Simulation summary

formula	symmetry	system	functional	result
cubic ZrCo₃ intermetallic	#221	keeping the ZrIr₃ lattice	DFT-LDA	density of states within about 0.2 eV of the Fermi level 1.456 states/eV per atom; mean Fermi velocity 2.027 10⁵ m/s; spin polarisation near the Fermi level -90.15 %; largest spin moment on one atom 1.068 μB
1T-tantalum(IV) sulfide	-	uniaxial strain ε = -2% along [11-20]	OFR2	density of states within about 0.2 eV of the Fermi level 0.498 states/eV per atom; mean Fermi velocity 5.307 10⁵ m/s
monoclinic Pt₃S₃TeSe₂	#8	-1.6% isotropic strain within the (001) plane	HSEsol	density of states within about 0.2 eV of the Fermi level 0.107 states/eV per atom
orthorhombic Zr₃Pd₂Cu intermetallic	#65	-	DFT-LDA	density of states within about 0.2 eV of the Fermi level 1.078 states/eV per atom
Ta2Nb7	C2/m	at 8 GPa	GGA-PBEsol	density of states within about 0.2 eV of the Fermi level 1.342 states/eV per atom
monoclinic calcium bismuth fluoride (CaBiF₆)	#12	-	DFT-LDA	density of states within about 0.2 eV of the Fermi level 0.560 states/eV per atom
hexagonal HfTi₄SiN₂	#187	-	WC	density of states within about 0.2 eV of the Fermi level 0.662 states/eV per atom
rhombohedral Ge₇Si₂C	#160	-	WC	density of states within about 0.2 eV of the Fermi level 0.076 states/eV per atom